DFT results

compound; space group; system; functional; remark; result; measured
trigonal WMo2; P-3m1, No. 164; biaxially strained by +0.5% in the (0001) plane; LDA+SOC; -; "DOS near E_F (about ±0.2 eV) 0.582 states/eV per atom; ⟨v_F⟩ 7.181 10⁵ m/s"; -
RuCo; R-3m; -; GGA-PBEsol; not the ground state; "DOS near E_F (about ±0.2 eV) 1.389 states/eV per atom; ⟨v_F⟩ 4.023 10⁵ m/s"; -
tungsten (W); -; -; r²SCAN; -; "DOS near E_F (about ±0.2 eV) 0.392 states/eV per atom; ⟨v_F⟩ 8.738 10⁵ m/s; modulus of rigidity (Hill average) 159.1 GPa; polycrystalline Young's modulus (Hill) 411.6 GPa; C11 570.4 GPa; C12 213.2 GPa"; shear modulus 160.6 GPa (293 K), Young's modulus 411 GPa (fiber), C11 523 GPa (cubic, single crystal, 298 K, adiabatic), C12 198 GPa (bcc, single crystal, 298 K)
hexagonal ordered Si0.5Ge0.25Sn0.25; P-6m2, No. 187; biaxially strained by +2.4% in the (0001) plane; r²SCAN; -; DOS near E_F (about ±0.2 eV) 0.115 states/eV per atom; -
rhombohedral SbAlP2; R3m, No. 160; -; SCAN; doubtful; DOS near E_F (about ±0.2 eV) 0.073 states/eV per atom; -
rhombohedral MgFeO2; R-3m, No. 166; -; SCAN; -; "DOS near E_F (about ±0.2 eV) 0.433 states/eV per atom; ⟨v_F⟩ 2.000 10⁵ m/s; degree of spin polarisation around E_F -100 %; maximum local spin moment 3.640 μ_B"; -
trigonal HgSnSe3; P3m1, No. 156; under uniaxial strain of +2.4% in the [11-20] direction; PBE+D3(BJ); -; "DOS near E_F (about ±0.2 eV) 0.504 states/eV per atom; strain energy 1.958 meV atom⁻¹; axial stress under uniaxial loading (tensile positive) 1.040 GPa"; -
orthorhombic ZrOHCl; Pmm2, No. 25; -; PW91; -; "DOS near E_F (about ±0.2 eV) 0.581 states/eV per atom; ⟨v_F⟩ 2.170 10⁵ m/s"; -